DFT results

We ran MACE-MPA-0 (machine-learned potential) on cubic ZnCo₂C (space group No. 225) (remark: without LO-TO splitting) and found that its highest zone-center phonon frequency is 294 cm-1.